We ran r2SCAN+rVV10 on Ce-doped tetragonal Hf<sub>0.5</sub>Zr<sub>0.5</sub>O<sub>2</sub> (P42/nmc) with 6.25% of the cation sites substituted (-1% biaxial strain relative to the polar phase's (001) plane, lowest-energy orientation for this phase, one Hf<sub>15</sub>Zr<sub>15</sub>Ce<sub>2</sub>O<sub>64</sub> SQS cell) (remark: not checked against measurements) and found that its mean optical permittivity is 5.07.
When the reaction NH3* → NH2* + H* on Mo(321) is calculated with RPBE//rev-vdW-DF2 (remark: not checked against measurements), the reaction energy (each species adsorbed separately) is -1.24 eV.